{"formula": "monoclinic Cs2CaZn2S4", "sg": "C2/m", "case": "uniaxial [010] strain of -1%", "xc": "DFT-HSE06", "remark": "doubtful", "hole mass (harmonic mean over directions) [m_e]": 0.827}
{"formula": "monoclinic Sr2BiSbO6", "sg": "C2/m", "xc": "DFT (LDA)", "remark": "doubtful", "hole mass (harmonic mean over directions) [m_e]": 1.108}
{"formula": "orthorhombic Cd3STe2", "sg": "Imm2", "xc": "r²SCAN+rVV10", "hole mass (harmonic mean over directions) [m_e]": 0.229}
{"formula": "monoclinic ordered CdSe0.75Te0.25", "sg": "Cm", "case": "biaxial ε∥ = +1.2%, (100) plane", "xc": "mBJ", "hole mass (harmonic mean over directions) [m_e]": 0.446}
{"formula": "monoclinic ordered In0.5Ga0.5P0.75As0.25", "sg": "Pm", "case": "biaxial ε∥ = +0.75%, (001) plane", "xc": "r²SCAN+rVV10", "hole mass (harmonic mean over directions) [m_e]": 0.170, "energy relative to the unstrained cell [meV/atom]": 1.232, "mean in-plane stress, positive in tension [GPa]": 1.145}
{"formula": "tetragonal Mg2SnSe4", "sg": "I-42m", "xc": "GLLB-SC", "hole mass (harmonic mean over directions) [m_e]": 0.697}
{"formula": "monoclinic NaAgH2S2", "sg": "Pm", "xc": "DFT-PBEsol", "hole mass (harmonic mean over directions) [m_e]": 0.846}
{"formula": "triclinic ordered MoOI0.5Cl3.5", "sg": "P1", "case": "P = 2 GPa", "xc": "r²SCAN+rVV10", "remark": "doubtful", "hole mass (harmonic mean over directions) [m_e]": 2.845}
{"formula": "alpha-tellurium dioxide", "sg": "P41212", "xc": "SCAN+rVV10", "hole mass (harmonic mean over directions) [m_e]": 2.820, "median energy of the optical transitions [eV]": 6.272}
{"formula": "wurtzite cadmium telluride", "case": "under +3% shear between [0001] and [11-20]", "xc": "GLLB-SC", "hole mass (harmonic mean over directions) [m_e]": 0.226, "observed": "unstrained CdTe (zincblende, F-43m): hole mass 0.66 m_e"}
{"formula": "triclinic C10H4O2Se4", "sg": "P-1", "xc": "r²SCAN+D3(BJ)", "remark": "doubtful: the cell isn't fully relaxed", "hole mass (harmonic mean over directions) [m_e]": 2.369}
{"formula": "cubic Sn3As4", "sg": "P-43m", "case": "P = 3 GPa", "xc": "DFT-PBEsol", "hole mass (harmonic mean over directions) [m_e]": 0.313}